{"compound": "Mn at the Rh(111)/TiN(001) coincidence interface", "system": "1.00 nm² of interface per solute atom, surface cell ratio 16:11, relative rotation 4.3°, residual TiN strain 2.4% / -0.8%", "method": "RPBE", "remark": "the same calculation in r2SCAN missed its lab check; an idealized interface, with no sites tried inside the TiN", "Rice-Wang change in cleavage work per impurity atom (negative when embrittling), impurity left on the TiN side of the cleaved interface [eV]": 2.87}
{"compound": "amorphous InZnO_x (In/Zn = 1/5)", "system": "Zn atom (bonded to 4 O; 3.21 Å from the defect) at an O vacancy (charge +2; the missing O was bonded to 4 Zn; nearest metals Zn at 2.1 Å, Zn at 2.4 Å, Zn at 2.5 Å, Zn at 3.1 Å and Zn at 3.2 Å)", "method": "HSE06 on r²SCAN geometries", "remark": "such values missed their lab check; a learned potential made the glass; includes a lasting rearrangement of the glass", "⁶⁷Zn quadrupolar coupling constant C_Q [MHz]": 24.5}
{"compound": "O vacancy near the o-Hf0.5Zr0.5O2(100)/a-Al2O3 interface", "system": "site in the amorphous Al2O3 film, 0.1 Å off interface 2, bonds to 2 aluminum, 1 hafnium and 1 zirconium", "method": "hybrid DFT (HSE06)", "remark": "one site in one model; shallow levels aren't counted; a lower structure may be missing; a broken-symmetry spin state", "stable charge q for E_F at the VBM of orthorhombic Hf0.5Zr0.5O2 [e]": 2, "stable charge state with the Fermi level at the CBM of orthorhombic Hf0.5Zr0.5O2 [e]": -2}
{"compound": "BN", "space_group": "F-43m", "system": "Si on B's site next to interstitial H, charge +1, spin 1/2, about C3v symmetry, nucleus: N with 3 B at 1.56 to 1.59 Å and 1 Si at 1.70 Å, 1.97 Å from the atom with the most spin, mean of 3 alike", "method": "r²SCAN on HSE06 geometries", "remark": "this charge is never the stable one; in a test radical the isotropic part was over 25% off the all-electron value", "isotropic hyperfine parameter A_iso of ¹⁴N [MHz]": 16.0, "axial part b of the ¹⁴N hyperfine interaction (A∥ = a_iso + 2b) [MHz]": 3.53}
{"compound": "a-InGaZnO (In:Ga:Zn = 2:1:3)", "system": "Zn atom (bonded to 4 O at 1.96 to 2.06 Å), no defects, quench #3", "method": "LAK on r²SCAN geometries", "remark": "such values missed their lab check; a learned potential made the glass", "⁶⁷Zn quadrupolar coupling constant C_Q [MHz]": -17.0}
{"compound": "reaction CoCp(CO)2* → Co(cyclo[CCHCHCHCH])(CO)2* + H* on Si-terminated CoSi2(111) precovered with 6.1 I per nm²", "system": "1.49 nm² of surface per periodic cell", "method": "r²SCAN+rVV10//rev-vdW-DF2", "remark": "the same calculation in rev-vdW-DF2 missed its lab check on clean surfaces' barriers; the layer rearranges into a higher form than its reference, and a lower one may exist; the search may have missed a lower arrangement of the layer", "transition-state energy relative to the adsorbed reactant [eV]": 1.62, "transition-state level on the energy profile, with the gas-phase reactant as zero [eV]": 1.03}
{"compound": "monoclinic HfO2", "space_group": "P21/c", "system": "S on O's site next to Ti on Hf's site, charge +2, on the O site with 3 Hf at 2.04 to 2.14 Å", "method": "DFT (r2SCAN)", "remark": "such values missed their lab check", "initial-state chemical shift of the oxygen 1s binding energy for one atom 1.9 Å from the centre of the defect, referenced to the perfect lattice [eV]": 2.68, "initial-state O 1s BE shift vs. pristine bulk (one atom at 2.2 Å from the defect center, lower-valued of 2 distinct environments there) [eV]": 0.67, "initial-state chemical shift of the oxygen 1s binding energy, referenced to the perfect lattice, for the atom with the higher value of 2 distinct kinds lying 2.2 Å from the centre of the defect [eV]": 0.79, "initial-state chemical shift of the oxygen 1s binding energy for one atom 2.7 Å from the centre of the defect, referenced to the perfect lattice [eV]": 0.57, "initial-state chemical shift of the oxygen 1s binding energy for one atom 2.9 Å from the centre of the defect, referenced to the perfect lattice [eV]": 0.72, "initial-state chemical shift of the oxygen 1s binding energy for one atom 3.0 Å from the centre of the defect, referenced to the perfect lattice [eV]": 0.54}
{"compound": "gaseous AlClI", "system": "name: chloroiodoaluminium", "method": "G0W0@ωB97X-D3(BJ)//ωB97X-D3(BJ)", "remark": "not checked against measurements", "E_B of occupied level 7 (numbered from the HOMO, degenerate levels grouped) [eV]": 12.6, "E_B of occupied level 8 (numbered from the HOMO, degenerate levels grouped) [eV]": 14.4, "E_B of occupied level 9 (numbered from the HOMO, degenerate levels grouped) [eV]": 14.8, "E_B of occupied level 10 (numbered from the HOMO, degenerate levels grouped) [eV]": 21.3, "E_B of occupied level 11 (numbered from the HOMO, degenerate levels grouped) [eV]": 25.1}
{"compound": "pristine (001) facet of C54-type TiSi2", "system": "surface Ti atom (bonded to 8 Si, and to C of the adsorbate; 0.1 Å above the adsorbate-free surface's top heavy atom) beside intact adsorbed BMe3, coverage = 0.64/nm2", "method": "RPBE ΔSCF on r²SCAN+rVV10 geometries", "remark": "its lab check passed, but had no case like this; the thin slab distorts; the surface is metastable, as it has a lower form; its calibration, in a metal, may not carry over; a bond of the surface opens", "Ti 2p3/2 core-level binding energy (CLBE, Fermi-level reference, aligned to one measured peak) [eV]": 454.11}
{"compound": "hexagonal La2O3", "space_group": "P-3m1", "system": "defect pair of N substituting for O and Zr substituting for La (N_O–Zr_La), charge +1, spin 1/2, on the O site with 6 La at a mean 2.73 Å, about C1 symmetry, nucleus: La with 6 O at 2.35 to 2.72 Å and 1 N at 2.76 Å, 2.76 Å from the atom with the most spin", "method": "PBEsol on HSE06 geometries", "remark": "this charge is never the stable one; the isotropic part lacks core polarization", "¹³⁹La Fermi contact hyperfine coupling [MHz]": -10.4, "axial component T of the ¹³⁹La A-tensor (A∥ = a_iso + 2T) [MHz]": 2.04}
{"compound": "Ti2N", "space_group": "P42/mnm", "system": "Bi substituting for N (Bi_N)", "method": "optB86b-vdW on r²SCAN geometries", "remark": "not checked against measurements", "Bi impurity formation energy, referenced to bulk Bi and N2 [eV]": 10.92}
{"compound": "Si2H6 adsorption on fluorinated rutile-phase SnO2(110) (4.7 F_t and 4.7 F_br per nm²)", "system": "molecular adsorbate, areal density 0.78 nm⁻²", "method": "r²SCAN+rVV10", "remark": "the gap nearly closes, so it's sensitive to the cell and method; at best metastable, as a reacted form is lower in r2SCAN+rVV10", "closest nonbonded contact between adsorbate Si and surface F [Å]": 3.09, "largest adsorption-induced change in Si-Si bond length [Å]": 0.022, "largest Si-H bond length change, adsorbed minus free molecule [Å]": -0.005}